Simulation summary

Cs$_3$Ag$_2$Br$_2$Cl$_3$ in #139 was studied in HSE06, where its calculated E$_{gap}$ equals 3.11 eV.
Ti$_5$NiSn$_2$ intermetallic in #6 was studied in r2SCAN, where its average Bader charge of Ti equals 0.72 e, its average Bader charge of Ni equals -0.89 e and its average Bader charge of Sn equals -1.36 e.
Within r2SCAN+rVV10 shifted to the HSE06 gap, Pa2BrCl8 in C2/m is found to have a calculated offset of the absorption onset above the band gap of 0.01 eV, an E$_{onset}$ (direct absorption, α = 10/μm) of 0.85 eV, an α at 589 nm (direct transitions only) of 0.34 per μm and an ideal PCE at 0.5 μm absorber thickness (direct transitions only) of 11.8 %.
Cs3Sr2Cl7 in I4/mmm was studied in r2SCAN+rVV10, where its average QTAIM atomic volume of Cs equals 41.7 Å³, its average QTAIM atomic volume of Sr equals 17.6 Å³ and its average QTAIM atomic volume of Cl equals 37.9 Å³.
TlAlSi3O8 in P-1 was studied in r2SCAN, where its calculated direct band gap with SOC equals 4.98 eV.
LaGdIn$_6$ intermetallic in #123 was studied in r2SCAN, where its average Bader charge of La equals 1.21 e, its average Bader charge of Gd equals 1.29 e and its average Bader charge of In equals -0.42 e.
the bismuth selenide Bi$_8$Se$_9$ in #166 was studied in r2SCAN+rVV10, where its average QTAIM atomic volume of Bi equals 27.1 Å³ and its average QTAIM atomic volume of Se equals 32.2 Å³.
ScHfAl4 in F-43m was studied in r2SCAN, where its volume equals 17.5 Å³/atom.
the calcium europium vanadium oxide Ca$_2$EuV$_2$O$_8$ in #166 was studied in r2SCAN, where its EFG tensor eigenvalue V$_{zz}$ for Ca equals -5.77 ×10²¹ V/m², its quadrupole asymmetry parameter for calcium equals 0.00, its Ca NQCC (absolute value) equals 5.70 MHz, its max. NQR freq. (Ca) equals 1.22 MHz, its EFG tensor eigenvalue V$_{zz}$ for Eu equals -27.6 ×10²¹ V/m² and its quadrupole asymmetry parameter for europium equals 0.00.
K$_3$Hg$_2$SbO$_6$ in #12 was studied in r2SCAN, where its density of states effective mass for electrons equals 0.54 m_e, its CB effective density of states at room temperature equals 9.8e+18 cm⁻³, its energy separation to the next conduction band equals 2.57 eV, its effective mass (holes) equals 2.3 m_e, its valence-band density-of-states effective mass equals 3.8 m_e and its valence-band effective DOS at room temperature equals 1.8e+20 cm⁻³.
the sodium protactinium uranium selenide Na$_2$PaU$_2$Se$_6$ in #12 was studied in r2SCAN+rVV10, where its net magnetization equals 0.26 T.
Within r2SCAN+rVV10, Ba2RhAuAs2 in P-6m2, #187 is found to have a total magnetic moment per atom of 0.00 μ_B/atom.
the potassium bismuth bromide K$_3$BiBr$_6$ in #14 was studied in r2SCAN+rVV10, where its enthalpy of formation equals -1.54 eV atom⁻¹.
Within r2SCAN, HfIrGa intermetallic in #189 is found to have a Drude plasma frequency of 1.80 eV, a root-mean-square Fermi velocity of 2.58 ×10⁵ m/s, a λ × ρ$_0$ of 43.4 ×10⁻¹⁶ Ω m², an ω$_p$,min of 1.48 eV, a maximum Drude plasma frequency of 1.94 eV and a product of resistivity and electron mean free path along the most favourable axis of 41.8 ×10⁻¹⁶ Ω m².
the sodium cerium rhodium hydride NaCeRhH$_6$ in #216 was studied in r2SCAN, where its reflectance at a wavelength of 450 nm equals 11 %, its reflectance at a wavelength of 550 nm equals 14 %, its reflectance at a wavelength of 633 nm equals 15 % and its reflectance at a wavelength of 650 nm equals 15 %.
ScMgRhIr intermetallic in #216 was studied in r2SCAN, where its Drude plasma frequency equals 6.67 eV, its root-mean-square Fermi velocity equals 8.09 ×10⁵ m/s and its λ × ρ$_0$ equals 9.14 ×10⁻¹⁶ Ω m².